Calculated properties

Q: What does CAM-B3LYP give for GaInSSe (R3m, no. 160)?
A: The calculated widest DOS gap near the Fermi level E<sub>F</sub> is 3.883 eV and the calculated electronic gap between occupied and empty levels is 3.883 eV.

Task: estimate the hybrid DFT (HSE06) result for a (110)-oriented surface of Al<sub>2</sub>Au<sub>8</sub>Y (C2/m, no. 12) (d<sub>slab</sub> = 4.0 Å).
Answer: density of states within about 0.2 eV of the Fermi energy 0.274 states/eV per atom

Task: estimate the hybrid DFT (HSE06) result for Cl substituting for O (4-fold site) in La4Zr3O12 (R-3) (1 in 24) (remark: doubtful: it includes the strain energy of another functional's geometry).
Answer: substitution energy E<sub>sub</sub> 4.01 eV

Task: estimate the DFT (r2SCAN) result for a (11-20)-oriented surface of AlTi<sub>2</sub>C (R3m, no. 160) (d<sub>slab</sub> = 4.5 Å).
Answer: vacuum work function 3.59 eV

Task: estimate the rMS-RPBEl result for CdPd<sub>2</sub>Dy<sub>2</sub> (P4/mbm, no. 127).
Answer: density of states within about 0.2 eV of the Fermi energy 1.625 states/eV per atom, spin polarization ratio near the Fermi energy -68.78 % and largest local spin magnetic moment μ<sub>spin</sub> 4.550 μB

Task: estimate the r2SCAN+SOC result for the (0001) surface of Ir (P63/mmc) (15.5 Å film).
Answer: vacuum work function 5.63 eV
Experiment gives Ir (Fm-3m) a work function of 5.27 eV (thermionic).

Q: What does GW (G₀W₀@r2SCAN) give for HfSi4Ge2C7 (Cm)?
A: The calculated band gap is 1.81 eV.

Q: What does DFT (r2SCAN) give for a (010)-oriented surface of InBi<sub>3</sub>S<sub>6</sub> (P2<sub>1</sub>/m, no. 11) (d<sub>slab</sub> = 4.0 Å) (remark: doubtful: it includes the strain energy of another functional's geometry)?
A: The specific surface energy is 0.24 J m⁻².

Q: What does DFT (r2SCAN) give for a Bi substitutional on Ge (Bi<sub>Ge</sub>) (site 2 of 3) in SnGeSe<sub>2</sub> (P3m1, no. 156) (substituted fraction x = 1/9)?
A: The substitution energy E<sub>sub</sub> is 0.26 eV.

Q: What does DFT-LDA give for a neutral Ti-site vacancy (V<sub>Ti</sub>) (site 1 of 3) in Ru<sub>6</sub>NbTa<sub>2</sub>Ti<sub>3</sub> (P4mm, no. 99) (24-atom cell, chemical potentials of the pure elements) (remark: doubtful: it includes the strain energy of another functional's geometry)?
A: The E<sub>f</sub> is 2.62 eV.

Task: estimate the DFT (r2SCAN) result for a Ga substitutional on Pb (Ga<sub>Pb</sub>) (site 2 of 2) in Pb<sub>2</sub>FeAcO<sub>6</sub> (R3, no. 146) (substituted fraction x = 1/6) (remark: doubtful: the moment doesn't fit the electron count, so bands are partly filled on this k-mesh).
Answer: total magnetization of the cell 14.12 μB and largest local spin magnetic moment μ<sub>spin</sub> 3.991 μB

Q: What does r2SCAN+SOC give for a (110)-oriented surface of GaAu<sub>2</sub>Zr (Fm-3m, no. 225) (d<sub>slab</sub> = 9.3 Å)?
A: The calculated band gap is 0.00 eV.

Task: estimate the DFT (r2SCAN) result for neutral antisite Rh on the Si sublattice (Rh<sub>Si</sub>) in NiRh<sub>2</sub>YSi<sub>2</sub> (Imma, no. 74) (supercell of 36 atoms).
Answer: density of states within about 0.4 eV of the Fermi energy 0.352 states/eV per atom

Q: What does PET-OMat-S (machine-learned potential) give for a neutral Cu interstitial (Cu<sub>i</sub>) in CuAsSe (Pnma, no. 62) (24-atom cell, chemical potentials of the pure elements)?
A: The E<sub>f</sub> is 1.10 eV.

Task: estimate the DFT-LDA result for a (11-20)-oriented surface of Sn<sub>2</sub>InAu (R3m, no. 160) (d<sub>slab</sub> = 4.3 Å).
Answer: specific surface energy 0.78 J m⁻²

Task: estimate the DFT (PBEsol) result for a (101)-oriented surface of In<sub>8</sub>Au (I4/mmm, no. 139) (d<sub>slab</sub> = 8.2 Å).
Answer: specific surface energy 0.45 J m⁻²

Task: estimate the HSE12 result for a (001)-oriented surface of Al<sub>2</sub>Os (I4/mmm, no. 139) (d<sub>slab</sub> = 8.3 Å) (remark: doubtful: it includes the strain energy of another functional's geometry).
Answer: specific surface energy 2.29 J m⁻²

Q: What does PBEsol+DMFT give for a (111)-oriented surface of Ni<sub>6</sub>BSn<sub>2</sub> (Fm-3m, no. 225) (d<sub>slab</sub> = 17.4 Å)?
A: The maximum long-time d-shell magnetic moment in the paramagnetic phase is 0.089 μB, the maximum instantaneous local moment of a d shell is 1.010 μB and the quasiparticle mass enhancement is 1.348.

Q: What does r2SCAN+SOC give for an Y substitutional on Ca (Y<sub>Ca</sub>) in Al<sub>4</sub>InPt<sub>3</sub>Ca<sub>2</sub> (P-4m2, no. 115) (dopant: Y, 12.5%)?
A: The density of states within about 0.4 eV of the Fermi energy is 0.451 states/eV per atom.

Q: What does DFT (r2SCAN) give for the (110) surface of Zn3Al (P4/mmm) (5.9 Å film)?
A: The specific surface energy is 1.07 J m⁻².

Task: estimate the DFT (PBEsol) result for a (110)-oriented surface of NiCo<sub>4</sub> (I4/m, no. 87) (d<sub>slab</sub> = 3.9 Å).
Answer: average nearest-neighbor distance ⟨d<sub>NN</sub>⟩ 2.319 Å, separation of the film's two opposite outermost atomic planes 2.858 Å and smallest interatomic separation 2.302 Å

Task: estimate the DFT (PBEsol) result for La<sub>6</sub>LuYO<sub>2</sub> (Pmma, no. 51).
Answer: formation enthalpy -1.18 eV per atom

Q: What does DFT (PBEsol) give for neutral antisite Rh on the Si sublattice (Rh<sub>Si</sub>) in CuRhIrSi (F-43m, no. 216) (supercell of 32 atoms)?
A: The density of states within about 0.4 eV of the Fermi energy is 0.625 states/eV per atom.

Task: estimate the PET-MAD-S 1.6 (machine-learned potential) result for Sr<sub>3</sub>BaS<sub>2</sub>H<sub>4</sub> (Cm, no. 8).
Answer: volume per atom 22.1 Å^3/atom

Task: estimate the r2SCAN+D3(BJ) result for a Mo substitutional on Ga (Mo<sub>Ga</sub>) in gallium monosulfide (GaS) (R-3m, no. 166) (substituted fraction x = 1/14).
Answer: a-axis lattice constant 3.598 Å, c-axis lattice parameter 23.13 Å, average distance from the dopant site to its 4 nearest neighbors 2.365 Å and relative change in mean atomic volume 0.132 %

Q: What does rVV10 give for a (110)-oriented surface of GaInLaCa (F-43m, no. 216) (d<sub>slab</sub> = 10.7 Å)?
A: The calculated band gap is 0.00 eV.

Q: What does DFT (PBEsol) give for a (110)-oriented surface of Zn<sub>3</sub>Au<sub>2</sub>Rh (P4/mmm, no. 123) (d<sub>slab</sub> = 4.3 Å) (remark: doubtful)?
A: The density of states within about 0.2 eV of the Fermi energy is 0.608 states/eV per atom.

Q: What does DFT (PBEsol) give for a neutral F-site vacancy (V<sub>F</sub>) (3-fold site) in NiScF<sub>5</sub> (C2/c, no. 15) (28-atom cell, chemical potentials of the pure elements) (remark: not the ground state)?
A: The E<sub>f</sub> is 4.06 eV.

Task: estimate the PET-OMat-S (machine-learned potential) result for ZrYPSe (R3m, no. 160).
Answer: G<sub>VRH</sub> 54.01 GPa, Young's modulus E in the Hill approximation 135.8 GPa, C11 149.1 GPa, C12 54.44 GPa, C13 66.02 GPa and C33 170.1 GPa

Q: What does SOGGA give for the (010) surface of Ba3SiI2 (Fddd) (10.4 Å film)?
A: The IP is 2.61 eV.

Q: What does DFT (PBEsol) give for Sn<sub>2</sub>Cd<sub>2</sub>P<sub>3</sub>Sb (C2, no. 5)?
A: The volume per atom is 27.0 Å^3/atom.

Q: What does DFT (r2SCAN) give for V6Ni7 (R-3m)?
A: The a-axis lattice constant is 4.643 Å and the c-axis lattice parameter is 24.66 Å.